{"formula": "amorphous In-Zn oxide (In:Zn = 1:3)", "case": "Zn atom (bonded to 4 O; to 5 O without the defect; 2.28 Å from the defect) at an O vacancy (charge +2; the missing O was bonded to 1 In and 3 Zn; nearest metals Zn at 2.3 Å, In at 2.3 Å, Zn at 2.6 Å, Zn at 2.7 Å and Zn at 2.7 Å)", "xc": "DFT-r2SCAN", "remark": "not checked against measurements; a learned potential made the glass; without the cell's charged background, about 0.2 eV higher per unit of positive charge; with the core hole its sign may differ", "initial-state Zn 1s core-level shift (CLS) from the mean Zn binding energy in the defect-free film [eV]": -0.07, "Zn 1s binding energy shift without final-state effects, relative to the same atom in the absence of the defect [eV]": 0.41}